Computed values

beta-Si3N4 (space group P63/m), C on Si's site next to Ti on Si's site, charge -1, spin 1/2, about Cs symmetry, nucleus: C with 3 N at 1.34 to 1.41 Å, part of the defect, 2.92 Å from the atom with the most spin by r²SCAN on HSE06 geometries (remark: in a test radical the isotropic part was over 25% off the all-electron value) => isotropic HFCC for ¹³C 29.9 MHz, ¹³C anisotropic hyperfine parameter b (A∥ = a + 2b) 1.46 MHz
a Si dangling bond (backed by three O) near the interface of SiO2 on Si(001), 3.1 Å into the amorphous SiO2 from interface 1, total charge 0, reaction: Si-F + H2O → Si-OH + HF by HISS + transition-state theory with a kT/h prefactor (remark: one path at one site in one model; not checked against measurements) => base-10 logarithm of the zero-point-corrected forward rate in s⁻¹ at 125 °C -4.5, base-10 logarithm of the zero-point-corrected forward rate in s⁻¹ at 400 °C 2.9, log10 of the ZPE-corrected reverse rate constant in s⁻¹ at 125 °C 0.4, log10 of the ZPE-corrected reverse rate constant in s⁻¹ at 400 °C 5.7
the gas-phase dissociative ionization e⁻ + CoCp(CO)(SMe2) → CoCp(SMe2)⁺ + CO + 2 e⁻ by B2GP-PLYP-D3(BJ)//ωB97X-D3(BJ) (remark: not checked against measurements; a ground state's spin is unsure) => thermochemical onset at 0 K 8.48 eV
hydroxylated hexagonal La2O3(0001), with 10.0 OH per nm², surface O atom (bonded to 2 H and 2 La; donating an H bond to Cl, donating an H bond to O; 0.2 Å above the adsorbate-free surface's top heavy atom) beside intact adsorbed MoO2Cl2, coverage 0.83 per nm² by PBEsol ΔSCF on r²SCAN+rVV10 geometries (remark: its lab check passed, but had no case like this; one of several forms of this termination; the surface is metastable, as it has a lower form; partly dissociated, with a bond stretched by over 18%; a bond of the surface opens; a little less sure, as it converged slowly) => O 1s BE (vs. E_vac of the adsorbate-free surface, one-point calibration to experiment) 535.99 eV
amorphous Ga-Zn oxide (Ga:Zn = 1:5), O atom (bonded to 4 Zn at 1.93 to 2.12 Å), defect-free, quenched sample 5 by HSE06 on r²SCAN geometries (remark: such values missed their lab check; a learned potential made the glass) => oxygen-17 quadrupolar coupling C_Q 2.13 MHz
fluorine-passivated β-Ga2O3(010) with 11.6 fluorine atoms per nm², ligand transfer F* + TiCl4 → Cl* + TiFCl3, which hands Cl to a top Ga atom (originally bonded to 3 F and 2 O), lateral cell area of 1.37 nm² by r²SCAN+rVV10 (remark: this method missed its lab check on barriers; a higher saddle may lie on the way; a lower path may exist; a more strongly bound state lies off this path; the saddle may be that of another motion; the surface is metastable, as it has a lower form) => overall activation energy with desorption included, taken as the largest climb from any state to a later one 1.33 eV
adsorbate-free Rh(111) surface, ordered monolayer of the thiol C6H5F9S (R-SH → RS* + ½ H2, R = 1H,1H,2H,2H-perfluorohexyl) by optB88-vdW on rev-vdW-DF2 geometries (remark: not checked against measurements; a small difference, which magnifies errors) => incremental reaction energy per added molecule (2.30 → 2.68 nm⁻², negative if exothermic) -3.4 eV, incremental reaction energy per added molecule (2.68 → 3.22 nm⁻², negative if exothermic) -2.8 eV
α-quartz SiO2(0001), fully dehydroxylated, Si–O–Si bridged, etch step (*O)3SiF + HCl(g) → (*O)2SiClF + *OH (HCl breaking the Si-O back bond; once the site has reacted with 1 HF), periodic slab with a lateral area of 1.44 nm² by HSE06-D3(BJ)//r²SCAN+rVV10 with a ωB97M-V cluster correction (remark: not checked against measurements) => energy change on adsorption of the intact reactant (negative if bound) -0.23 eV, energy of the product state with respect to the non-interacting reactants 0.82 eV
wurtzite GaN, B_Ga-P_N associate, charge +1, spin 1/2, about Cs symmetry, nucleus: Ga with 4 N at 1.93 to 2.00 Å, 4.37 Å from the atom with the most spin, mean of 2 alike by HSE06 (remark: this charge is never the stable one; the isotropic part lacks core polarization) => smallest-magnitude principal value of the ⁶⁹Ga hyperfine tensor -16.4 MHz, middle principal value of A(⁶⁹Ga) by magnitude -24.1 MHz, ⁶⁹Ga principal hyperfine coupling constant (largest in magnitude) -24.2 MHz
(110) ZnF2, reaction Zn* + F* + Hacnac(g) → Zn(acnac)* + HF(g) (acnac = 4-iminopent-2-en-2-olate) at a top Zn atom (originally bonded to 5 F), lateral cell area of 1.65 nm² by rev-vdW-DF2//r²SCAN+rVV10 (remark: not checked against measurements) => reaction energy of the ligand's uptake -0.47 eV
Au at the coincidence interface of Mo(001) with TiN(001), one solute atom per 0.79 nm², matched at 8:9 surface cells, rotated by 45°, TiN strained by -0.7% and -0.7% by RPBE (remark: not checked against measurements; an idealized interface, with no sites tried inside the TiN) => lowest segregation energy, referenced to a substitutional site in bulk Mo (negative values favour segregation) -2.46 eV
amorphous indium gallium zinc oxide with an atomic ratio of In:Ga:Zn = 1:2:1, random atom, without defects by HSE06 ΔSCF on r²SCAN geometries (remark: not checked against measurements; a learned potential made the glass) => mean Zn 2p core-level binding-energy shift over 16 sites (relative to the Zn mean in the defect-free film) -0.03 eV, Zn 2p core-level binding energy shift relative to the Zn average in the defect-free film (minimum over 16 sites) -0.46 eV, Eb(Zn 2p, highest of 16 sites) − Eb(Zn 2p, defect-free film mean) 0.64 eV, 1-sigma scatter of the zinc 2p core-electron binding energy shift (ΔCEBE) across 16 sites 0.29 eV, Zn 2p XPS binding-energy shift from the element's average in the defect-free film (mean over the 12 sites 4-fold coordinated by O) 0.02 eV, Zn 2p XPS binding-energy shift from the element's average in the defect-free film (mean over the 3 sites 5-fold coordinated by O) -0.26 eV